H interstitial in amorphous In-Ga-Zn-O (In:Ga:Zn = 2:3:1) was studied in HSE06 (relaxed in HSE06) (remark: a learned potential made the glass; probably too shallow; leaves out levels buried in the valence band), where its σ_sites of the occupied KS H level, charge -1 equals 0.21 eV. hydrogen interstitial (H_i) in amorphous In-Zn oxide with In:Zn = 1:1 was studied in DD-PBE0 (remark: a learned potential made the glass; leaves out levels buried in the valence band; some of its traps are shallow in r2SCAN, and may ionise in a larger cell), where its σ_sites of the occupied KS H level, charge -1 equals 0.19 eV. Within HSE06 (relaxed in HSE06), interstitial H in amorphous In-Ga-Zn oxide (In:Ga:Zn = 3:2:1) (remark: a learned potential made the glass; probably too shallow; leaves out levels buried in the valence band) is found to have a σ_sites of the occupied KS H level, charge -1 of 0.18 eV. Within HSE06 (relaxed in HSE06), H interstitial defect in a low-density amorphous InGaZnO4 network (5.53 g cm⁻³) (remark: a learned potential made the glass; probably too shallow; leaves out levels buried in the valence band) is found to have a σ_sites of the occupied KS H level, charge -1 of 0.21 eV.